First-principles data

With r²SCAN, we obtain for TaCo4Al3 (No. 139) an E_form of -0.5 eV/atom.
With HSE, we obtain for In12Sb3AsO28 (No. 12) an E_form of -1.5 eV/atom.
With r²SCAN, we obtain for SrGeO3 (P-1) an E_form of -2.5 eV/atom.
With r²SCAN, we obtain for Ir2TaGa (No. 123) an E_form of -0.6 eV/atom.
With LDA, we obtain for L10 TiGa an E_form of -0.5 eV/atom.
Calculations on Ti4WIr3 (No. 123) with r²SCAN yield an E_form of -0.7 eV/atom.
With r²SCAN, we obtain for ZnBeO2 (No. 122) an E_form of -2.3 eV/atom.
With r²SCAN, we obtain for V15CuC8 (No. 8) an E_form of -0.5 eV/atom.